DFT results

* ZrZnAl2 (P4/mmm, no. 123): LDA volume 16 Å³ per atom
* Y2Se3 (Fddd, no. 70): SOGGA11 volume 30 Å³ per atom
* 4H-SnS2 (P63mc), at 4.5 GPa: LDA volume 20 Å³ per atom
* MnTiF6 (Fm-3m, no. 225): PET-OMat-S (machine-learned potential) volume 16 Å³ per atom